## CdCa₄F₁₀ (space group R-3m)
r²SCAN results
Bader volume averaged over Ca sites: 11.3 Å^3
Bader volume averaged over Cd sites: 13.8 Å^3
Bader volume averaged over F sites: 14.1 Å^3

## Sn₄Ga₃CuSr₂ (space group P-4m2)
r²SCAN results
N(EF) with SOC: 0.27 per eV per atom

## anorthite (Al₂CaSi₂O₈) (space group P-1)
r²SCAN + spin-orbit coupling results
valence-band spin splitting Δv: 0.00 meV
valence-band linear Rashba/Dresselhaus spin-splitting coefficient: 0.00 eV Å
conduction-band spin splitting: 0.00 meV
linear spin-splitting coefficient of the conduction band: 0.00 eV Å

## SnF₄ (space group I4₁/a), 119Sn Mössbauer parameters
r²SCAN results
isomer shift (IS) at the Sn site relative to CaSnO₃ or SnO₂: -0.37 mm/s
ΔEQ(Sn): -0.31 mm/s
main component Vzz of the EFG tensor at Sn: 3.72 ×10²¹ V/m²
Sn quadrupolar asymmetry parameter ηQ: 0.00